First-principles data

We ran MACE-MPA-0 (machine-learned potential) on monoclinic Si2GeO6 [No. 5] and found that its enthalpy of mixing ΔH_mix from the P3121 end members GeO2 and SiO2 is 8.072 meV atom⁻¹.